DFT results

Crystal & Symmetry & Theory & Opposite-spin valence band edge below the VBM [eV] & Opposite-spin CBM relative to the overall CBM [eV] \\
\hline
RbCo$_{2}$PdBr$_{8}$ & P$\bar{1}$, no. 2 & r2SCAN+U+rVV10 & 0.37 & 0.23 \\
Li2PbPaCl8 & P-1 & r2SCAN+rVV10 & 2.20 & 0.32 \\
K$_{2}$CuH$_{2}$F$_{8}$ & P2$_{1}$/c, no. 14 & r2SCAN & 0.45 & 0.51 \\
MoC$_{3}$OS$_{2}$Cl$_{7}$ & Pc, no. 7 & r2SCAN+U+rVV10 & 0.41 & 0.00 \\
AcMo(BO$_{3}$)$_{2}$ & R$\bar{3}$, no. 148 & r2SCAN+U & 1.59 & 0.17 \\
GeVI$_{4}$ & C2/m, no. 12 & r2SCAN+U+rVV10 & 0.39 & 0.02 \\
BaMnCr2O8 & P-3m1 & r2SCAN+U & 1.10 & 0.02 \\
C$_{6}$H$_{8}$Cl$_{2}$CuN$_{4}$ & P$\bar{1}$, no. 2 & r2SCAN+rVV10 & 0.11 & 2.87 \\
ZnVF$_{6}$ & P$\bar{1}$, no. 2 & r2SCAN+U & 1.90 & 0.74 \\
CoP$_{4}$O$_{12}$ & P$\bar{1}$, no. 2 & r2SCAN+U & 0.02 & 0.18 \\
NaInUCl6 & P-31c & r2SCAN+U & 0.30 & 0.93 \\
SrPaUS$_{6}$ & P$\bar{3}$1c, no. 163 & r2SCAN+rVV10 & 0.55 & 0.45 \\
Ba$_{2}$CeNpS$_{6}$ & P2$_{1}$/c, no. 14 & r2SCAN+rVV10 & 0.62 & 0.03 \\
Cs2NiFe(CN)6 & Fm-3m & r2SCAN & 0.02 & 1.50 \\
ZnCo$_{3}$F$_{8}$ & C222, no. 21 & r2SCAN+U & 0.13 & 0.05 \\
V$_{5}$Sb(PO$_{4}$)$_{6}$ & P1, no. 1 & r2SCAN+U & 0.31 & 0.97 \\